compound, symmetry, system, functional, remark, result
CuAu-I ordered In₀.₅Ga₀.₅As, "P4̄m2, tetragonal", "V_Ga–Te_As, ordered alloy, lowest-energy configuration for each charge state", HSE06, not checked against measurements, "change in formation energy at a hydrostatic volume change of -1.5% (charge -2, Fermi level at the valence band top) -35 meV; change in formation energy at a hydrostatic volume change of +1.5% (charge -2, Fermi level at the valence band top) 20 meV; change in formation energy at -2% biaxial strain in the (001) plane (charge -2, Fermi level at the valence band top) -174 meV; change in formation energy at +2% biaxial strain in the (001) plane (charge -2, Fermi level at the valence band top) -1 meV; change in formation energy at -1% strain under uniaxial stress along [100] of the tetragonal cell in the most favourable orientation (charge -2, Fermi level at the valence band top) -112 meV; change in formation energy at +1% strain under uniaxial stress along [100] of the tetragonal cell in the most favourable orientation (charge -2, Fermi level at the valence band top) -48 meV"
Nb at the Σ5 (310)[001] symmetric tilt grain boundary in fcc Cu, -, "substituting for Cu 2.7 Å from the boundary plane, one solute atom per 0.81 nm²", r2SCAN, this method missed its lab check, segregation energy from a substitutional site in bulk Cu (negative if bound) -0.29 eV
fluorine interstitial (F_i) in a-In-Ga-Zn-O with In:Ga:Zn = 2:2:1, -, "site where it relaxes to a fluoride ion in the -1 charge state, d(F–Zn) = 2.00 Å, d(F–In) = 2.23, 2.30 Å, E_F = E_C, μ_F = ½E(F₂)", DD-PBE0, a learned potential made the glass; not checked against measurements; one site in one model, formation energy (charge -1) -4.31 eV
hafnium diboride, "P6/mmm, hexagonal", Nᵢ migration, r2SCAN+rVV10 on rescaled r2SCAN geometries, not checked against measurements; a lower path may have been missed, migration barrier for diffusion within the (001) plane (without zero-point energy) 1.22 eV; migration barrier for diffusion within the (001) plane (with zero-point energy from r2SCAN) 1.20 eV
"single Bi atom adsorbed at an A-type, square-microfaceted step of Hf(0001)", -, -, transition-state theory on PBEsol, "the same calculation in r2SCAN+rVV10 missed its lab check on barriers; only a scale, as the barrier is under 3 kT", rate per path of hopping on the terrace (100 °C) 6.5e+10 s⁻¹; rate per path of hopping on the terrace (250 °C) 1.4e+11 s⁻¹; rate per path of hopping on the terrace (400 °C) 2.2e+11 s⁻¹
diamond cubic elemental silicon, "Fd3̄m, cubic", "Sb_Si–Au_Si, ground-state configuration in each charge state", HSE06, the spin is unsure, transition level above the valence band top at a hydrostatic volume change of -1.5% (+1/0) 0.284 eV; transition level above the valence band top at a hydrostatic volume change of +1.5% (+1/0) 0.298 eV; transition level above the valence band top at -2% biaxial strain in the (001) plane in the most favourable orientation (+1/0) 0.249 eV; transition level above the valence band top at +2% biaxial strain in the (001) plane in the most favourable orientation (+1/0) 0.061 eV; transition level above the valence band top at -1% strain under uniaxial stress along [110] in the most favourable orientation (+1/0) 0.208 eV; transition level above the valence band top at +1% strain under uniaxial stress along [110] in the most favourable orientation (+1/0) 0.242 eV
ordered Hf₀.₅Zr₀.₅O₂, "Pc, monoclinic", "Ga_Hf–Al_Zr, polar orthorhombic phase, Hf and Zr in alternate (001) planes, charge -1, spin 1/2, about C1 symmetry, nucleus: O with 2 Zr at 2.01 to 2.24 Å and 1 Hf at 2.13 Å, 2.63 Å from the atom with the most spin", r2SCAN on HSE06 geometries, this charge is never the stable one; in a test radical the isotropic part was over 25% off the all-electron value, isotropic ¹⁷O hyperfine coupling a -15.4 MHz; axial ¹⁷O hyperfine coupling b (A∥ = a + 2b) -12.3 MHz
overlayer of Al₂O₃ on (001)-oriented InP terminated by indium atoms, -, O atom (bonded to 1 P at 1.70 Å and 2 Al at 1.93 to 1.94 Å; bonded to the added P; 0.9 Å into the amorphous Al2O3 from the interface) at P on In's site (charge 0; 0.4 Å into the InP from the interface) in a stack, HSE06 ΔSCF, atoms' shifts narrowly missed their lab check; one small model of the interface; this charge may be bound only by the small cell, core-level O 1s binding-energy shift (relative to the mean line inside the amorphous Al2O3 without the defect) 0.60 eV
V_N–2H complex near the Si₃N₄/Si(001) interface, -, "depth in a-Si₃N₄ = 2.1 Å, relative to interface 1", TASK, one site in one model; one charge is only metastable; the passivant doesn't stay bonded at the defect; the same calculation in HSE06 missed its lab check, transition level above valence band of Si (+2/+1) -1.48 eV
wurtzite zinc monoxide, "P6₃mc, hexagonal", "Ru_Zn, charge 0, spin 2, about Cs symmetry, nucleus: O with 3 Zn at 1.95 to 1.98 Å and 1 Ru at 2.08 Å, 2.08 Å from the atom with the most spin, mean of 2 alike", HSE06, -, principal ¹⁷O hyperfine value (smallest in size) -10.6 MHz; principal ¹⁷O hyperfine value (middle in size) -12.7 MHz; principal ¹⁷O hyperfine value (largest in size) -14.8 MHz; core-polarization part of the isotropic ¹⁷O hyperfine coupling 5.04 MHz
"polar o-phase HfO₂ (Pca21, No. 29) with Se at an anion-site fraction of 3.12%", -, Hf₃₂O₆₂Se₂ cell at its equilibrium lattice parameters, HSE06, not checked against measurements, lattice constant a 5.283 Å; lattice constant b 5.085 Å; lattice constant c 5.088 Å
surface reaction cyclo[C(O)CHCH₂CHCHCHCHCH](ads) → cyclo[CCHCH₂CHCHCHCHCH](ads) + O(ads) on Rh(100), -, -, RPBE//rev-vdW-DF2, -, activation barrier from the adsorbed reactant 1.38 eV
"thermal ALD of TaN on N-terminated ε-TaN(10-11) from Ta(N(CH3)2)5, then H2, then NH3", -, "doses: 10 Pa for 2 s then 100 Pa for 10 s then 100 Pa for 10 s, with 5 s purges", a mean-field microkinetic model on RPBE//rev-vdW-DF2 (worse than guessing on published processes), "this model missed its lab check; the model lacks some of a nitride's states, so a lack of growth may be false; the model has no sink for the precursor's carbon, so any that stays limits growth; no growth of TaN; that may be false, as this functional puts deposition too far uphill", net N growth per cycle (100 °C) 0.00 atoms/nm²; net Ta growth per cycle (100 °C) 0.00 atoms/nm²; net N growth per cycle (200 °C) 0.00 atoms/nm²; net Ta growth per cycle (200 °C) 0.00 atoms/nm²; net N growth per cycle (300 °C) 0.00 atoms/nm²; net Ta growth per cycle (300 °C) 0.00 atoms/nm²
a-InGaZnO (In:Ga:Zn = 3:2:1), -, "13 O atoms (those within 4 Å of the defect) at an O vacancy holding one H (charge -1; as H on metal; the missing O was bonded to 1 In, 1 Ga and 1 Zn; nearest metals Zn at 1.9 Å, Ga at 1.9 Å, In at 2.2 Å, Ga at 3.2 Å and In at 3.7 Å)", r2SCAN, "not checked against measurements; a learned potential made the glass; metals trap two of the electrons, and in HSE06 such forms are almost never as stable as charge +1; without the cell's charged background, about 0.2 eV higher per unit of positive charge", mean initial-state O 1s binding-energy shift (relative to the same atoms without the defect) -0.12 eV
aqueous Ge-O scission with HF₂⁻ as the etching species (GeH(SiH₃)₂-OH cluster for SiGe), -, "1 M etchant, 3 more waters treated explicitly, associative channel", r2SCAN-D4/SMD//B3LYP-D4, this method missed its lab check, "Gibbs energy of the reactant complex relative to the separated reactants (25 °C) 15.4 kJ/mol; Gibbs energy of the first intermediate relative to the separated reactants (adduct, 25 °C) 31.9 kJ/mol; Gibbs energy of the second transition state relative to the separated reactants (2 H transfers, 25 °C) 34.8 kJ/mol; Gibbs energy of the second intermediate relative to the separated reactants (adduct, 25 °C) 20.9 kJ/mol; Gibbs energy of the product complex relative to the separated reactants (25 °C) 8.3 kJ/mol"
acid hydrolysis of the Si–O bond in the SiO₂ cluster model SiF₃-OSiH₃ by aqueous H₃O⁺, -, "1 M etchant, 2 more waters treated explicitly, associative channel", PBE0-D3(BJ)/SMD//B3LYP-D4, "this method missed its lab check; the change with temperature is unreliable; probably too high, as the hydronium must stay beside the bond", "log10 of the Eyring rate per bond in s⁻¹ (80 °C, 1 mol/L of etchant) 1.5; log10 of the Eyring rate per bond in s⁻¹ (160 °C, 1 mol/L of etchant) 1.9"
hydroxylated (0001) surface of hexagonal La₂O₃ with 10.0 OH groups per nm², -, "surface O atom (bonded to 3 La, and to Al of the adsorbate; 0.3 Å below the adsorbate-free surface's top heavy atom) beside the adsorbed product of the step O-H* + AlMe3 → O-AlMe2* + CH4, adsorbate coverage of 0.83 per nm²", r2SCAN on r2SCAN+rVV10 geometries, "one of several forms of this termination; the surface is metastable, as it has a lower form; the product may have lower forms", Bader charge of O (ground state) -1.51 e
reactant complex of the gas-phase oxidative addition Ru(tmm)(CO)2 + H2S → RuH(tmm)(SH)(CO)2, -, singlet; tmm: trimethylenemethane, PW6B95-D3(BJ)//ωB97X-D3(BJ), not checked against measurements, enthalpy at 298 K relative to the separated reactants -100.0 kJ/mol
a Si dangling bond (backed by two Si and one O) near the interface of HfO2 on Si(001), -, "0.6 Å into the Si from interface 2, the lower (001) face of Si against HfO2, total charge 0, reaction: among the atoms of Si• + HF, a step that breaks Hf-F and O-Hf and forms Si-F", HISS, one path at one site in one model; the reactants have a lower arrangement; not checked against measurements, energy of the initial state relative to the neutral dangling bond alone and HF in the gas -0.51 eV
individual V atom on the (110) surface of Ta, -, -, transition-state theory on RPBE with r2SCAN+rVV10's prefactor, the same calculation in r2SCAN+rVV10 missed its lab check on barriers, rate per path of hopping in the easiest direction (25 °C) 6.2e+06 s⁻¹; rate per path of hopping in the easiest direction (100 °C) 8e+07 s⁻¹; rate per path of hopping in the easiest direction (250 °C) 1.5e+09 s⁻¹; rate per path of hopping in the easiest direction (400 °C) 7.5e+09 s⁻¹
complex of an O vacancy and 2 substitutional La (replacing 2 neighboring Hf) close to the amorphous HfO₂/amorphous SiO₂ interface, -, "depth in a-HfO₂ = 1.2 Å, relative to interface 1", r2SCAN, one site in one model; a nearby site is lower; a lower state of another sort isn't counted; the same calculation in HSE06 missed its lab check, transition level above valence band of amorphous HfO2 (0/-1) 2.93 eV
otherwise hydrogen-covered germanium (110) surface, -, "reaction GeCl2(g) → GeCl2* (addition to dangling bonds; the Ge atom bridges the two sites) at two bonded surface atoms (bare Ge and bare Ge), 1.36 nm² surface cell", r2SCAN+rVV10, not checked against measurements, reaction energy (from the separated reactants to the product) -1.03 eV
"NH₂/NH-terminated β-Si₃N₄(0001) (6.0 NH₂ nm⁻², 6.0 NH nm⁻²)", -, "reaction N-SiH2(NHtBu)* + NH2 → N-SiH2(NH2)* + NHtBu (ligand's substitution by a radical; following N-H* + SiH2(NHtBu)2 → N-SiH2(NHtBu)* + tBuNH2; the grafted Si is bonded to one NH of the surface), 1.50 nm² surface cell", rev-vdW-DF2//r2SCAN+rVV10, not checked against measurements; a barrierless path may exist, "activation barrier (largest rise from a minimum to a saddle) 0.05 eV; transition-state energy (relative to the separated reactants) -0.31 eV; reverse barrier (from the adsorbed products) 0.32 eV; overall barrier (largest rise from any state to a later one, desorption included) 0.33 eV"
bare Co(0001), -, "reaction F* + SiMe3* → SiMe3F (ligand's removal by a reducing agent's fragment; following SiMe3F → SiMe3* + F*; the grafted Si is bonded to three Co of the surface), 0.84 nm² cell", r2SCAN+rVV10, not checked against measurements; its electronic state is in doubt, "reaction energy (to the adsorbed products, before desorption) -0.10 eV; desorption energy of the gaseous product 0.53 eV"